Computed values

Q: What does DFT-PBEsol give for TaCoW2 [F-43m] (remark: not the ground state)?
A: The Debye temperature from elastic constants is 324.3 K.

Q: What does DFT-PBE give for monoclinic Rb2Cs2Se3S3 [#8]?
A: The Debye temperature from elastic constants is 127.5 K.

Task: estimate the DFT-PBE result for orthorhombic CaPbTi2O6 [#25].
Answer: Debye temperature from elastic constants 376.8 K

Q: What does DFT (LDA) give for trigonal AlGa2N3 [#156]?
A: The Debye temperature from elastic constants is 694.9 K.

Task: estimate the DFT-PBE result for orthorhombic Li7Ge2 [#65].
Answer: Debye temperature from elastic constants 445.3 K

Task: estimate the DFT (LDA) result for monoclinic YGa2AlN4 [#10].
Answer: Debye temperature from elastic constants 636.5 K

Q: What does PET-MAD-S 1.6 (machine-learned potential) give for orthorhombic CdSi4 [#69]?
A: The Debye temperature from elastic constants is 280.1 K.

Task: estimate the DFT-PBEsol result for cubic NiN (nickel mononitride) [#216].
Answer: Debye temperature from elastic constants 347.6 K

Q: What does DFT-PBE give for orthorhombic K2TiAs2 [#72]?
A: The Debye temperature from elastic constants is 185.7 K.

Task: estimate the DFT-r2SCAN result for 4H-germanium.
Answer: Debye temperature from elastic constants 376.1 K
Experimentally, Ge (diamond, Fd-3m) has a Debye temperature of 370 K.

Q: What does DFT (LDA) give for orthorhombic Zn3CdS3Se [#38]?
A: The Debye temperature from elastic constants is 296.8 K.

Task: estimate the DFT-PBEsol result for orthorhombic Ca2BiNbO6 [#38] (lattice parameters set to Sr2BiNbO6 values).
Answer: Debye temperature from elastic constants 239.8 K

Task: estimate the PET-OMat-S (machine-learned potential) result for monoclinic ordered Si0.5Ge0.5 [#4].
Answer: Debye temperature from elastic constants 407.0 K

Task: estimate the DFT-PBEsol result for rock salt silver bromide (initial structure: P21/m).
Answer: Debye temperature from elastic constants 147.5 K
As measured, it has a Debye temperature of 144 K (298 K, calorimetric, fitted to room-temperature data).

Task: estimate the SevenNet-0 (machine-learned potential) result for orthorhombic ordered Sn0.3Ge0.3Si0.4 [#44].
Answer: Debye temperature from elastic constants 231.7 K

Q: What does DFT-PBE give for PdRu [P4/mmm]?
A: The Debye temperature from elastic constants is 419.9 K.